When CdSbP (C2, No. 5) is calculated with HSE06 hybrid DFT, the calculated band gap is 0.82 eV.
We ran r2SCAN+D3(BJ) on ordered InTe₀.₂₅Se₀.₅S₀.₂₅ (Cm, No. 8) (-4.5% (100) biaxial strain, out-of-plane dimension fixed) and found that its calculated band gap is 1.33 eV.
We ran r2SCAN meta-GGA on GaAlB2As3P (Pm) and found that its calculated band gap is 0.82 eV.
When Ta2WTi (Fm-3m) is calculated with HSE06 hybrid DFT, the calculated band gap is 0.00 eV.